DFT results

Crystal; Symmetry; Case; Theory; Remark; Formation energy [eV/atom]
BiSbSnTe4; R3m, #160; ultrathin sheet, number of layers: 1; PET-OMat-S (machine-learned potential); doubtful: it includes the strain energy of another functional's geometry; -0.21